DFT results

formula  space group  method  result
HgCd₃Ta₄O₁₄  C2/m  HSE  V/N 12.8 Å³ per atom
CaPbSn2O6  Pmc21  the study of doping limits (r2SCAN, against HSE06's band edges)  p-type Fermi-level pinning energy above the valence-band maximum 0.66 eV; E_C − E_F at the n-type doping limit 0.30 eV
NaYMnWO6  P-1  r²SCAN  K_0 143 GPa
SrCaSn₂Se₂S₂  I4/mmm  r²SCAN  rigidity modulus 27 GPa; elastic modulus 69 GPa
Ca₃Zr₅O₁₃(10-1) slab  P-1  r²SCAN  surface energy per unit area 1.21 J/m^2
Ac₄Al₃CrO₁₂  Im-3m  r²SCAN  rigidity modulus 132 GPa; elastic modulus 324 GPa
Li2NiO3  Fddd  r2SCAN+U  rigidity modulus 95 GPa; elastic modulus 231 GPa
Ti2CuSb3  P-4m2  r²SCAN  K_0 101 GPa